Simulation summary

We ran PBE0 on Li2LuYO4 in I-4m2 and found that its V/N is 12 Å³ per atom.

We ran DFT-HSE06 on Al2Te3 in Cc and found that its computed band gap E_g is 2.1 eV. Experimentally, Al2Te3 (hexagonal, P63mc) has a band gap of 2.3 eV.

When Ce7Y2Pt2Pa2O24 in Cm is calculated with DFT-r2SCAN, the V/N is 13 Å³ per atom.

When Pd7PtIn2Al2 in Pm is calculated with r2SCAN+rVV10, the ΔH_f is -0.7 eV/atom.

We ran DFT-r2SCAN on Ca47Sc2Al17 in P1 and found that its V/N is 32 Å³ per atom.

When the (0001) surface of NiPt3 in P63/mmc (slab: large) is calculated with DFT-r2SCAN, the E_ads of H2O (r2SCAN) is -0.28 eV.

We ran DFT-r2SCAN on the BeSi2C2(01-12) surface in P3m1 and found that its surface energy per unit area is 1.9 J/m^2.

We ran DFT-r2SCAN on NiCu12Ga3 in P6_3/mmc and found that its volumetric mass density is 9.01 g/cc, its E_hull (compound itself excluded from the hull) is 39 meV per atom, its E_coh per atom is 3.81 eV/atom and its N(E_F) is 0.33 per eV per atom.

We ran r2SCAN+rVV10 on RbTmHfSe4 in P-1 and found that its bulk modulus B_0 is 31 GPa.

When GdAg11GaAs3Se16 in Cm is calculated with r2SCAN+rVV10, the volumetric mass density is 6.02 g/cc, the E_hull (compound itself excluded from the hull) is 75 meV per atom and the E_coh per atom is 3.21 eV/atom.

We ran r2SCAN+D4 on the Au5Bi2Sb4(001) surface in C2/c and found that its work function is 4.5 eV.

When the (10-10) surface of Mg32TeSe25S6 in P3m1 is calculated with DFT-r2SCAN, the surface energy per unit area is 0.5 J/m^2.

When La2Zn17 in R-3m (slab: large) is calculated with RPBE (remark: +0.57 eV on another face), the RPBE adsorption energy of H relative to that of CO is 0.32 eV.

We ran DFT-HSE06 on InAl3P4 in P-43m and found that its p-type Fermi surface complexity factor calculated with the HSE06 hybrid functional is 3.0, its smallest principal hole effective mass (HSE06) is 0.74 m₀, its largest eigenvalue of the HSE06 hole effective mass tensor is 0.74 m₀, its minimum same-k energy spacing between the topmost valence band and the next near the valence band maximum in HSE06 is 0.00 eV, its assured hole Fermi surface complexity factor (HSE06) is 3.0 and its assured hole DOS mass m_dh calculated with the HSE06 hybrid functional is 1.55 m₀.

When the HfSi(010) surface in Cmcm is calculated with DFT-PBEsol, the surface energy per unit area is 2.0 J/m^2.

When Ta3S in P4/nmm is calculated with r2SCAN+D4, the V/N is 17 Å³ per atom.

When the Ag2HgSnTe2S2(20-1) surface in C2 is calculated with r2SCAN+rVV10 (remark: perhaps lowered by a distortion), the surface energy per unit area is 0.4 J/m^2.

We ran DFT-r2SCAN on the Ti2Co2GeTe(111) surface in I-42d (no spin) (remark: may be polar) and found that its surface energy per unit area is 2.0 J/m^2.

When ScHf2InN in P4/mmm (face: (0 0 1)) is calculated with r2SCAN, with faces that a learned potential relaxed and DFT didn't, the 5 nm particle formation energy from slabs optimized with a machine learning potential rather than DFT is -0.698 eV/atom.

When SnTa2O6 in Pnma is calculated with DFT-HSE06, the ΔH_f is -2.5 eV/atom.

We ran DFT-r2SCAN on the NaCuZnTe2(11-20) surface in P3m1 and found that its surface energy per unit area is 0.3 J/m^2.

We ran r2SCANh on Zn16Sn16O47S in P1 and found that its magnetic moment is 0.0 μ_B/atom.

We ran DFT-r2SCAN on (COTe)(CO2)7 in R3 and found that its ΔH_f is -1.2 eV/atom.

When the Ir7PtB8Br(001) surface in Pmmn is calculated with DFT-r2SCAN, the surface energy per unit area is 0.1 J/m^2.